Al_Si at the coincidence interface of tetragonal MoSi2(110) with α-quartz SiO2(0001) terminated by O, 1 solute per 1.59 nm², 9:7 surface unit cell match, twist angle 19°, SiO2 strain 4.4% and 4%; r²SCAN (remark: not checked against measurements; an idealized interface, with no sites tried inside the SiO2; the partner has distorted; the conductor would break within itself first; the fracture surfaces are metastable; the bare oxygen-rich face may have a lower form); free surface segregation energy, bulk MoSi2 substitutional site → MoSi2 fracture surface (negative when surface-bound) -0.26 eV
Cu substituting for Mo at the coincidence interface of tetragonal MoSi2(110) with Ti(0001), one solute atom per 0.71 nm², matched at 4:9 surface cells, rotated by 0.1°, Ti strained by 2.8% and 2.5%; r²SCAN (remark: not checked against measurements; an idealized interface, with no sites tried inside the Ti; the conductor would break within itself first); free surface segregation energy, bulk MoSi2 substitutional site → MoSi2 fracture surface (negative when surface-bound) -3.03 eV